| Formula | Symmetry | Method | Result |
|---|---|---|---|
| Ca$_2$MnZrO$_6$ | No. 14 | r²SCAN+U | Ca-projected ⟨ω$_{ph}$⟩ 208 cm⁻¹; Mn-projected ⟨ω$_{ph}$⟩ 343 cm⁻¹; Zr-projected ⟨ω$_{ph}$⟩ 235 cm⁻¹; O-projected ⟨ω$_{ph}$⟩ 420 cm⁻¹ |
| Cd$_2$Sn$_2$As$_3$P | No. 5 | r²SCAN+rVV10 | Cd-projected ⟨ω$_{ph}$⟩ 99 cm⁻¹; Sn-projected ⟨ω$_{ph}$⟩ 134 cm⁻¹; As-projected ⟨ω$_{ph}$⟩ 170 cm⁻¹; P-projected ⟨ω$_{ph}$⟩ 280 cm⁻¹ |
| Sc$_2$Ni$_2$Sn | No. 127 | DFT-r2SCAN | Sc-projected ⟨ω$_{ph}$⟩ 191 cm⁻¹; Ni-projected ⟨ω$_{ph}$⟩ 142 cm⁻¹; Sn-projected ⟨ω$_{ph}$⟩ 116 cm⁻¹ |
| Na$_3$La$_9$O$_3$(BO$_3$)$_8$ | No. 189 | DFT-r2SCAN | Na-projected ⟨ω$_{ph}$⟩ 166 cm⁻¹; La-projected ⟨ω$_{ph}$⟩ 139 cm⁻¹; B-projected ⟨ω$_{ph}$⟩ 898 cm⁻¹; O-projected ⟨ω$_{ph}$⟩ 443 cm⁻¹ |
| half-Heusler HfCoBi | No. 216 | DFT-r2SCAN | Hf-projected ⟨ω$_{ph}$⟩ 124 cm⁻¹; Co-projected ⟨ω$_{ph}$⟩ 213 cm⁻¹; Bi-projected ⟨ω$_{ph}$⟩ 118 cm⁻¹ |
| D019 Fe3Ge | P63/mmc | DFT-r2SCAN | Fe-projected ⟨ω$_{ph}$⟩ 189 cm⁻¹; Ge-projected ⟨ω$_{ph}$⟩ 174 cm⁻¹ |
| BaPdSn$_3$ | No. 107 | DFT-r2SCAN | Ba-projected ⟨ω$_{ph}$⟩ 80 cm⁻¹; Pd-projected ⟨ω$_{ph}$⟩ 120 cm⁻¹; Sn-projected ⟨ω$_{ph}$⟩ 105 cm⁻¹ |
| InGa7Sb8 | F-43m | r²SCAN+rVV10 | In-projected ⟨ω$_{ph}$⟩ 127 cm⁻¹; Ga-projected ⟨ω$_{ph}$⟩ 161 cm⁻¹; Sb-projected ⟨ω$_{ph}$⟩ 129 cm⁻¹ |
| AgCu2SbSe4 | I-42m | DFT-r2SCAN | mean vibrational frequency 125 cm⁻¹; Debye characteristic temperature from the first moment of the phonon spectrum 241 K; width of the largest phonon bandgap 20 cm⁻¹; zero-point vibrational energy 23.3 meV per atom; heat capacity per unit mass at constant volume and 298 K 0.286 J g⁻¹ K⁻¹ |
| BiCoRuO6 | P312 | r²SCAN+U | mean vibrational frequency 361 cm⁻¹; Debye characteristic temperature from the first moment of the phonon spectrum 692 K; width of the largest phonon bandgap 63 cm⁻¹; zero-point vibrational energy 67.1 meV per atom; heat capacity per unit mass at constant volume and 298 K 0.366 J g⁻¹ K⁻¹ |
| Gd$_5$Pb$_3$ | No. 193 | DFT-r2SCAN | Gd-projected ⟨ω$_{ph}$⟩ 85 cm⁻¹; Pb-projected ⟨ω$_{ph}$⟩ 80 cm⁻¹ |
| RbCr(SO$_4$)$_2$ | No. 147 | r²SCAN+U | Rb-projected ⟨ω$_{ph}$⟩ 74 cm⁻¹; Cr-projected ⟨ω$_{ph}$⟩ 313 cm⁻¹; S-projected ⟨ω$_{ph}$⟩ 689 cm⁻¹; O-projected ⟨ω$_{ph}$⟩ 521 cm⁻¹ |